Simulation summary

compound; space group; system; functional; remark; result
Ru3PtPdNi; #25; (001)-plane biaxial strain: +2%; DFT (LDA); -; density of electronic states g(E) within roughly 0.2 eV on either side of the Fermi level 1.555 states/eV per atom
CsCl-type LuIr; -; -; LDA (VWN); doubtful: the k-mesh, or the interpolation on it, may be too coarse; "density of electronic states g(E) within roughly 0.2 eV on either side of the Fermi level 0.210 states/eV per atom; Fermi-surface average of vF 2.287 10⁵ m/s"